Simulation summary

When BaSrSn2N4 (I-4, #82) (+1% uniaxial strain along [110]) is calculated with DFT-PBEsol (remark: doubtful), the static relative permittivity is 17.
We ran DFT (r2SCAN) on NbVF6 (I4/mmm, #139) (+4.5% biaxial strain in the (001) plane) and found that its volume per atom is 18 Å3/atom.
When MgVO3 (Cmcm, #63) (+1.6% biaxial strain in the (100) plane) is calculated with mTASK, the largest local spin magnetic moment μ_spin is 1.153 Bohr magnetons.
We ran PET-OMat-S (machine-learned potential) on MnPt5 (Cmmm, #65) (+2% biaxial strain in the (010) plane, other dimensions held) (remark: without LO-TO splitting) and found that its top zone-centre optical mode is 182 cm-1.
When Ru3CN2 (Amm2, #38) is calculated with rev-vdW-DF2, the volume per atom is 11 Å3/atom.
We ran DFT (LDA) on TiPtCu2 (I4/mmm) and found that its heat of formation is -0.4 eV atom⁻¹.
We ran DFT-PBEsol on Li2MgCdN2 (R3m, #160) and found that its lowest zone-center optical phonon frequency (negative if imaginary) is 160.5 cm-1.
When NbWV2Ge2 (P4mm, #99) is calculated with hybrid DFT (HSE06), the heat of formation is -0.3 eV atom⁻¹.
When BaMgS2 (Cmcm, #63) is calculated with evGW0@r2SCAN, the theoretical band gap is 3.9 eV.
When KRb3SeSO6 (P3m1) is calculated with hybrid DFT (HSE06) (remark: doubtful: it includes the strain energy of another functional's geometry), the excess enthalpy over a mechanical mixture of P3m1 K4SeSO6 and P3m1 Rb4SeSO6 is -11.73 meV per atom.
We ran hybrid DFT (HSE06) on W3MoN4 (P3m1, #156) (remark: doubtful: it includes the strain energy of another functional's geometry) and found that its heat of formation is 0.0 eV atom⁻¹.
When Y6AsPSe4 (C2/m, #12) is calculated with AM05, the average DOS within approximately ±0.4 eV of the Fermi level is 0.418 states/eV per atom.
We ran HSE06+D3(BJ) on BiSbAlS4Br (Cm, #8) (-2.4% biaxial strain in the (001) plane) and found that its theoretical minimum direct energy gap is 2.312 eV, its total energy per atom referenced to zero strain is 8.450 meV per atom and its mean biaxial stress (tension positive) is -2.568 GPa.
When CaMg5Sb4 (P-3m1, #164) (on the lattice of CaMg5As4) is calculated with hybrid DFT (HSE06), the theoretical band gap is 0.7 eV.
We ran hybrid DFT (HSE06) on barium triselenide (Cmcm, #63) and found that its hole eff. mass (directional harmonic avg.) is 0.640 m₀.
We ran hybrid DFT (HSE06) on SrRu2GeAs (I4mm, #107) and found that its elastic stiffness coefficient c33 is 101.7 GPa, its elastic stiffness coefficient c44 is 57.38 GPa, its νH is 0.200, its polycrystalline P-wave velocity is 4.802 km s⁻¹, its transverse wave speed cT in a polycrystalline solid is 2.942 km s⁻¹ and its Debye temperature from elastic wave velocities is 362.4 K.
We ran DFT (r2SCAN) on In6N5As (P31m, #157) and found that its volume per atom is 17 Å3/atom.
We ran hybrid DFT (HSE06) on NbMo2C2N (Amm2, #38) and found that its lowest zone-center optical phonon frequency (negative if imaginary) is 261.2 cm-1.
When Mg4HgS2Se3 (R3m) is calculated with PET-OMAD-S (machine-learned potential), the elastic stiffness coefficient c44 is 12.76 GPa, the νH is 0.373, the polycrystalline P-wave velocity is 4.169 km s⁻¹, the transverse wave speed cT in a polycrystalline solid is 1.874 km s⁻¹ and the Debye temperature from elastic wave velocities is 214.7 K.
We ran optB88-vdW on WAu4 (R-3m, #166) and found that its heat of formation is 0.2 eV atom⁻¹.
When CsLiCu2Br4 (I222, #23) (-0.5% uniaxial strain along [100]) is calculated with DFT (LDA), the theoretical minimum direct energy gap is 2.665 eV.
When BaRaCaWO6 (F-43m, #216) is calculated with r2SCAN+D3(BJ) (remark: doubtful), the hole eff. mass (directional harmonic avg.) is 2.105 m₀.
When Sn2WS5Se (P3m1, #156) is calculated with hybrid DFT (HSE06), the theoretical band gap is 0.0 eV.
When Y2RhSi (Amm2, #38) is calculated with DFT-PBEsol, the volume per atom is 21 Å3/atom.
When AlB2N2P (I-4m2, #119) is calculated with PET-OMAD-S (machine-learned potential), the GH is 161.1 GPa, the Hill Young's modulus EH is 382.8 GPa, the elastic stiffness coefficient c11 is 428.8 GPa, the elastic stiffness coefficient c12 is 35.97 GPa, the elastic stiffness coefficient c13 is 130.6 GPa and the elastic stiffness coefficient c33 is 392.0 GPa.
When Zr5TaSi4 (P4/m, #83) is calculated with DFT (r2SCAN), the volume per atom is 18 Å3/atom.
We ran BEEF-vdW on VCrSe4 (P2/m, #10) and found that its net magnetization is 0.5 μB per atom.
When AlAsSiS (P3m1, #156) is calculated with MACE-MPA-0+D3(BJ) (machine-learned potential), the GH is 19.03 GPa, the Hill Young's modulus EH is 49.00 GPa, the elastic stiffness coefficient c11 is 122.3 GPa, the elastic stiffness coefficient c12 is 41.14 GPa, the elastic stiffness coefficient c13 is 15.37 GPa and the elastic stiffness coefficient c33 is 33.79 GPa.
We ran hybrid DFT (HSE06) on CdHgZn2S4 (Cm, #8) (+1.5% uniaxial strain along [010]) and found that its theoretical band gap is 2.1 eV.
When B2AsP (P-4m2, #115) is calculated with PET-OMAD-S (machine-learned potential), the transverse wave speed cT in a polycrystalline solid is 5.314 km s⁻¹ and the Debye temperature from elastic wave velocities is 749.6 K.
We ran PET-OMAD-S (machine-learned potential) on Be2Cd2SeTe3 (Fmm2, #42) and found that its heat of formation is -0.4 eV atom⁻¹.
When Ge2Sn5Si (Cmm2, #35) is calculated with MACE-MPA-0 (machine-learned potential), the volume per atom is 32 Å3/atom.